Relaxed structures from a DFT study of the step SiH3CH3(g) → SiH2CH3* + H* (at the two atoms of one dimer (bare Si and bare Si)) on clean Si0.25Ge0.75(001)-2×1

They can include metastable forms, forms that only their symmetry keeps from distorting, and reference structures, such as a clean host or a free molecule. Many lattices were held, and may come from another functional. Learned potentials proposed many of the starting structures, and made any amorphous part.

A slab (1 C, 83 Ge, 38 H and 30 Si atoms), relaxed in r2SCAN+rVV10 with the first 64 atoms held:
152
Lattice="15.8444 0 0 0 15.8444 0 0 0 23" pbc="T T F"
H 1.981 0.81 4.75
H 5.942 0.81 4.75
H 9.903 0.81 4.75
H 13.864 0.81 4.75
H 1.981 3.152 4.75
H 5.942 3.152 4.75
H 9.903 3.152 4.75
H 13.864 3.152 4.75
H 1.981 4.771 4.75
H 5.942 4.809 4.782
H 9.903 4.771 4.75
H 13.864 4.771 4.75
H 1.981 7.113 4.75
H 5.942 7.075 4.782
H 9.903 7.113 4.75
H 13.864 7.113 4.75
H 1.981 8.732 4.75
H 5.942 8.732 4.75
H 9.903 8.732 4.75
H 13.864 8.77 4.782
H 13.864 11.036 4.782
H 1.981 11.074 4.75
H 5.942 11.074 4.75
H 9.903 11.074 4.75
H 1.981 12.731 4.782
H 5.942 12.731 4.782
H 9.903 12.693 4.75
H 13.864 12.693 4.75
H 1.981 14.997 4.782
H 5.942 14.997 4.782
H 9.903 15.035 4.75
H 13.864 15.035 4.75
Ge 1.981 1.981 5.75
Ge 5.942 1.981 5.75
Ge 9.903 1.981 5.75
Ge 13.864 1.981 5.75
Ge 1.981 5.942 5.75
Si 5.942 5.942 5.75
Ge 9.903 5.942 5.75
Ge 13.864 5.942 5.75
Ge 1.981 9.903 5.75
Ge 5.942 9.903 5.75
Ge 9.903 9.903 5.75
Si 13.864 9.903 5.75
Si 1.981 13.864 5.75
Si 5.942 13.864 5.75
Ge 9.903 13.864 5.75
Ge 13.864 13.864 5.75
Ge 0 1.981 7.151
Ge 3.961 1.981 7.151
Si 7.922 1.981 7.151
Ge 11.883 1.981 7.151
Ge 0 5.942 7.151
Si 3.961 5.942 7.151
Ge 7.922 5.942 7.151
Ge 11.883 5.942 7.151
Ge 0 9.903 7.151
Ge 3.961 9.903 7.151
Ge 7.922 9.903 7.151
Si 11.883 9.903 7.151
Ge 0 13.864 7.151
Ge 3.961 13.864 7.151
Si 7.922 13.864 7.151
Ge 11.883 13.864 7.151
Si 7.906 0.002 8.467
Ge 7.849 3.934 8.545
Ge 3.982 3.995 8.544
Ge 11.944 7.945 8.535
Ge 7.881 11.912 8.544
Si 11.906 11.856 8.49
Si 15.824 11.882 8.529
Ge 3.987 0 8.573
Ge 11.971 0.001 8.578
Si 15.827 0.003 8.551
Ge 11.891 3.957 8.576
Ge 15.768 3.961 8.562
Ge 0.025 7.922 8.579
Ge 3.992 7.894 8.553
Ge 7.904 7.919 8.565
Ge 3.946 11.88 8.577
Si 1.918 11.851 9.842
Si 1.96 15.829 9.823
Ge 9.886 15.796 9.827
Ge 9.853 3.94 9.889
Ge 1.946 3.982 9.866
Ge 9.937 7.942 9.884
Si 2.021 7.966 9.889
Ge 9.932 11.876 9.852
Ge 13.846 11.893 9.948
Ge 6.008 -0.001 10.01
Si 13.935 0.028 10.018
Ge 13.896 7.917 10.041
Ge 13.831 3.925 10.089
Ge 5.914 3.975 10.08
Ge 5.957 7.918 10.061
Ge 5.922 11.892 10.057
Ge 1.974 1.943 11.203
Si 1.979 9.924 11.175
Si 9.875 9.915 11.202
Ge 1.984 13.847 11.178
Si 9.878 13.849 11.202
Ge 9.872 1.926 11.263
Ge 9.873 5.935 11.257
Ge 1.976 5.993 11.261
Ge 13.861 13.892 11.428
Si 13.864 1.926 11.462
Ge 5.906 1.968 11.514
Ge 13.921 5.939 11.529
Ge 5.966 9.907 11.514
Ge 13.881 9.927 11.456
Ge 5.964 13.879 11.522
Ge 5.984 5.958 11.562
Ge 11.757 9.853 12.718
Si 8.078 13.78 12.745
Ge 11.756 14.034 12.747
Ge 11.826 1.833 12.801
Si 3.825 1.852 12.77
Ge 0.044 2.09 12.792
Ge 11.816 6.008 12.817
Ge 3.833 9.821 12.76
Ge 0.133 9.967 12.769
Ge 8.087 9.985 12.8
Ge 0.077 13.707 12.805
Si 3.861 14.037 12.754
Ge 7.964 2.07 12.912
Si 0.111 5.83 12.852
Ge 8.07 5.905 12.907
Ge 3.888 6.081 12.878
Si 0.988 7.867 13.518
Si 8.92 15.831 13.534
Ge 2.972 3.942 13.603
Ge 10.819 11.942 13.571
Ge 2.983 11.965 13.567
Ge 0.983 15.83 13.6
Ge 10.892 3.922 13.656
Si 8.689 7.971 14.012
Si 11.091 7.953 14.035
Si 8.527 11.943 14.221
Ge 3.388 0.011 14.354
Ge 0.575 3.965 14.408
Ge 3.265 7.983 14.423
Ge 0.608 11.843 14.429
Ge 11.222 15.835 14.418
Ge 8.518 3.972 14.499
H 8.211 8.017 15.427
H 13.592 7.703 15.869
Si 12.175 8.106 16.101
H 12.634 10.537 16.109
C 12.102 9.85 16.774
H 11.069 10.196 16.867
H 11.575 7.132 17.052
H 12.571 9.907 17.76

A slab (1 C, 83 Ge, 38 H and 30 Si atoms), relaxed in rev-vdW-DF2 with the first 64 atoms held:
152
Lattice="15.8444 0 0 0 15.8444 0 0 0 23" pbc="T T F"
H 1.981 0.81 4.75
H 5.942 0.81 4.75
H 9.903 0.81 4.75
H 13.864 0.81 4.75
H 1.981 3.152 4.75
H 5.942 3.152 4.75
H 9.903 3.152 4.75
H 13.864 3.152 4.75
H 1.981 4.771 4.75
H 5.942 4.809 4.782
H 9.903 4.771 4.75
H 13.864 4.771 4.75
H 1.981 7.113 4.75
H 5.942 7.075 4.782
H 9.903 7.113 4.75
H 13.864 7.113 4.75
H 1.981 8.732 4.75
H 5.942 8.732 4.75
H 9.903 8.732 4.75
H 13.864 8.77 4.782
H 13.864 11.036 4.782
H 1.981 11.074 4.75
H 5.942 11.074 4.75
H 9.903 11.074 4.75
H 1.981 12.731 4.782
H 5.942 12.731 4.782
H 9.903 12.693 4.75
H 13.864 12.693 4.75
H 1.981 14.997 4.782
H 5.942 14.997 4.782
H 9.903 15.035 4.75
H 13.864 15.035 4.75
Ge 1.981 1.981 5.75
Ge 5.942 1.981 5.75
Ge 9.903 1.981 5.75
Ge 13.864 1.981 5.75
Ge 1.981 5.942 5.75
Si 5.942 5.942 5.75
Ge 9.903 5.942 5.75
Ge 13.864 5.942 5.75
Ge 1.981 9.903 5.75
Ge 5.942 9.903 5.75
Ge 9.903 9.903 5.75
Si 13.864 9.903 5.75
Si 1.981 13.864 5.75
Si 5.942 13.864 5.75
Ge 9.903 13.864 5.75
Ge 13.864 13.864 5.75
Ge 0 1.981 7.151
Ge 3.961 1.981 7.151
Si 7.922 1.981 7.151
Ge 11.883 1.981 7.151
Ge 0 5.942 7.151
Si 3.961 5.942 7.151
Ge 7.922 5.942 7.151
Ge 11.883 5.942 7.151
Ge 0 9.903 7.151
Ge 3.961 9.903 7.151
Ge 7.922 9.903 7.151
Si 11.883 9.903 7.151
Ge 0 13.864 7.151
Ge 3.961 13.864 7.151
Si 7.922 13.864 7.151
Ge 11.883 13.864 7.151
Si 7.906 0.003 8.474
Si 11.909 11.848 8.504
Ge 3.982 0 8.618
Ge 11.975 0.002 8.626
Si 15.827 0.004 8.577
Ge 7.842 3.927 8.584
Ge 3.98 4.003 8.576
Ge 11.884 3.956 8.619
Ge 15.762 3.961 8.608
Ge 0.037 7.92 8.619
Ge 3.987 7.887 8.593
Ge 7.907 7.918 8.606
Ge 11.94 7.95 8.572
Ge 3.94 11.881 8.614
Ge 7.886 11.918 8.581
Si 15.837 11.882 8.56
Ge 1.948 3.984 9.949
Si 1.917 11.849 9.909
Ge 9.952 11.867 9.912
Si 1.941 15.828 9.884
Ge 9.866 15.786 9.89
Ge 9.844 3.929 9.976
Ge 9.937 7.941 9.974
Si 2.022 7.971 9.971
Ge 13.848 11.894 9.98
Si 13.952 0.03 10.067
Ge 5.957 7.916 10.128
Ge 13.9 7.916 10.1
Ge 5.92 11.896 10.12
Ge 6.026 15.841 10.059
Ge 13.822 3.916 10.165
Ge 5.906 3.978 10.151
Ge 1.967 1.927 11.311
Si 1.98 9.931 11.264
Si 9.873 9.922 11.308
Ge 1.981 13.849 11.272
Si 9.868 13.837 11.289
Ge 9.858 1.905 11.391
Ge 9.88 5.923 11.388
Ge 1.985 6.003 11.386
Si 13.864 1.906 11.538
Ge 13.887 9.938 11.534
Ge 13.862 13.892 11.493
Ge 5.898 1.96 11.606
Ge 13.935 5.94 11.626
Ge 5.97 9.911 11.609
Ge 5.971 13.885 11.616
Ge 5.995 5.961 11.671
Ge 11.766 9.86 12.838
Ge 11.755 14.063 12.849
Si 3.824 1.831 12.892
Ge 11.844 1.799 12.928
Ge 0.018 2.103 12.92
Ge 3.828 9.814 12.882
Ge 0.138 9.977 12.884
Ge 8.089 10.02 12.938
Ge 0.062 13.681 12.931
Si 8.085 13.769 12.855
Si 3.865 14.073 12.865
Si 0.107 5.815 12.992
Ge 11.841 6.011 12.971
Ge 3.908 6.113 13.04
Ge 7.934 2.084 13.077
Ge 8.071 5.897 13.074
Ge 2.961 3.94 13.74
Si 0.991 7.857 13.657
Ge 2.968 11.988 13.699
Ge 10.788 11.961 13.716
Ge 0.989 15.826 13.746
Si 8.926 15.828 13.666
Ge 10.894 3.907 13.824
Si 8.69 7.993 14.167
Si 11.097 7.967 14.189
Si 8.465 11.974 14.433
Ge 3.432 0.013 14.554
Ge 0.532 3.963 14.607
Ge 3.272 8.011 14.642
Ge 0.574 11.832 14.63
Ge 11.242 15.821 14.624
Ge 8.488 3.972 14.736
H 8.211 8.049 15.596
H 13.657 7.773 15.981
Si 12.226 8.151 16.24
H 12.643 10.607 16.223
C 12.133 9.91 16.91
H 11.088 10.239 17.02
H 11.662 7.168 17.222
H 12.624 9.984 17.893

A slab (1 C, 83 Ge, 38 H and 30 Si atoms), relaxed in PBEsol with the first 64 atoms held:
152
Lattice="15.8444 0 0 0 15.8444 0 0 0 23" pbc="T T F"
H 1.981 0.81 4.75
H 5.942 0.81 4.75
H 9.903 0.81 4.75
H 13.864 0.81 4.75
H 1.981 3.152 4.75
H 5.942 3.152 4.75
H 9.903 3.152 4.75
H 13.864 3.152 4.75
H 1.981 4.771 4.75
H 5.942 4.809 4.782
H 9.903 4.771 4.75
H 13.864 4.771 4.75
H 1.981 7.113 4.75
H 5.942 7.075 4.782
H 9.903 7.113 4.75
H 13.864 7.113 4.75
H 1.981 8.732 4.75
H 5.942 8.732 4.75
H 9.903 8.732 4.75
H 13.864 8.77 4.782
H 13.864 11.036 4.782
H 1.981 11.074 4.75
H 5.942 11.074 4.75
H 9.903 11.074 4.75
H 1.981 12.731 4.782
H 5.942 12.731 4.782
H 9.903 12.693 4.75
H 13.864 12.693 4.75
H 1.981 14.997 4.782
H 5.942 14.997 4.782
H 9.903 15.035 4.75
H 13.864 15.035 4.75
Ge 1.981 1.981 5.75
Ge 5.942 1.981 5.75
Ge 9.903 1.981 5.75
Ge 13.864 1.981 5.75
Ge 1.981 5.942 5.75
Si 5.942 5.942 5.75
Ge 9.903 5.942 5.75
Ge 13.864 5.942 5.75
Ge 1.981 9.903 5.75
Ge 5.942 9.903 5.75
Ge 9.903 9.903 5.75
Si 13.864 9.903 5.75
Si 1.981 13.864 5.75
Si 5.942 13.864 5.75
Ge 9.903 13.864 5.75
Ge 13.864 13.864 5.75
Ge 0 1.981 7.151
Ge 3.961 1.981 7.151
Si 7.922 1.981 7.151
Ge 11.883 1.981 7.151
Ge 0 5.942 7.151
Si 3.961 5.942 7.151
Ge 7.922 5.942 7.151
Ge 11.883 5.942 7.151
Ge 0 9.903 7.151
Ge 3.961 9.903 7.151
Ge 7.922 9.903 7.151
Si 11.883 9.903 7.151
Ge 0 13.864 7.151
Ge 3.961 13.864 7.151
Si 7.922 13.864 7.151
Ge 11.883 13.864 7.151
Si 7.905 0.003 8.462
Ge 11.947 7.947 8.546
Si 11.91 11.852 8.488
Si 15.827 11.883 8.536
Ge 3.992 0.001 8.585
Ge 11.976 0.001 8.592
Si 15.827 0.004 8.552
Ge 7.844 3.932 8.558
Ge 3.98 3.999 8.553
Ge 11.885 3.956 8.59
Ge 15.76 3.962 8.576
Ge 0.033 7.921 8.592
Ge 3.996 7.89 8.564
Ge 7.909 7.918 8.578
Ge 3.948 11.881 8.585
Ge 7.882 11.914 8.556
Si 1.955 15.833 9.829
Ge 9.879 15.789 9.836
Ge 9.846 3.932 9.923
Ge 1.942 3.99 9.89
Ge 9.942 7.939 9.915
Si 2.027 7.972 9.911
Si 1.92 11.855 9.855
Ge 9.944 11.865 9.865
Ge 6.02 0.003 10.021
Si 13.946 0.029 10.026
Ge 13.846 11.894 9.953
Ge 13.823 3.923 10.112
Ge 5.907 3.982 10.102
Ge 5.961 7.918 10.082
Ge 13.901 7.917 10.057
Ge 5.92 11.899 10.076
Ge 1.973 1.939 11.227
Si 1.983 9.932 11.194
Si 9.88 9.916 11.24
Si 9.873 13.84 11.214
Ge 1.984 13.856 11.197
Ge 9.866 1.905 11.306
Ge 9.886 5.929 11.31
Ge 1.98 6.005 11.306
Ge 13.862 13.894 11.438
Si 13.868 1.916 11.474
Ge 5.902 1.969 11.537
Ge 5.967 9.912 11.537
Ge 13.882 9.933 11.475
Ge 5.964 13.889 11.546
Ge 13.926 5.94 11.557
Ge 5.991 5.962 11.598
Si 3.821 1.843 12.797
Ge 11.838 1.812 12.827
Ge 0.039 2.089 12.818
Ge 3.83 9.822 12.788
Ge 11.765 9.864 12.762
Ge 0.141 9.964 12.784
Ge 8.087 10.015 12.836
Ge 0.074 13.678 12.831
Si 8.082 13.777 12.758
Si 3.859 14.079 12.778
Ge 11.753 14.07 12.759
Si 0.106 5.797 12.897
Ge 11.834 6.022 12.88
Ge 3.898 6.116 12.932
Ge 7.948 2.089 12.965
Ge 8.075 5.905 12.962
Si 8.943 -0.001 13.52
Si 1.004 7.844 13.507
Ge 2.959 3.954 13.605
Ge 2.965 11.989 13.559
Ge 10.786 11.971 13.57
Ge 1.001 15.815 13.606
Ge 10.883 3.915 13.663
Si 8.686 7.991 14.044
Si 11.081 7.971 14.091
Si 8.5 11.969 14.286
Ge 3.395 0.022 14.419
Ge 0.573 3.944 14.462
Ge 3.252 8.008 14.488
Ge 0.612 11.825 14.473
Ge 11.223 15.838 14.477
Ge 8.525 3.976 14.567
H 8.211 8.041 15.475
H 13.53 7.737 16.027
Si 12.084 8.11 16.205
H 12.434 10.572 16.275
C 11.943 9.834 16.932
H 11.456 7.088 17.108
H 10.89 10.132 17.058
H 12.436 9.876 17.918
